HSE06 run on CrB-type niobium monoboride (space group Cmcm), +3% (010) biaxial strain finished: D(E) averaged from about 0.2 eV below to about 0.2 eV above E_F = 0.199 states/eV per atom, mean Fermi velocity ⟨v_F⟩ = 6.050 10⁵ m/s, E_strained − E_unstrained = 39.60 meV atom⁻¹, direction-averaged in-plane stress σ_ip (positive for tension) = 17.79 GPa
PBEsol run on Zr2P2TeSe (space group Imm2) finished: formation energy from the elements = -1.08 eV atom⁻¹
PET-OMAD-S (machine-learned potential) run on Ru2BaBGe2 (space group P4/mmm) (remark: without LO-TO splitting) finished: highest Γ-point phonon frequency = 565 cm⁻¹
PET-OMAD-S (machine-learned potential) run on Y2SiSe (space group P4/mmm) finished: formation energy from the elements = -1.38 eV atom⁻¹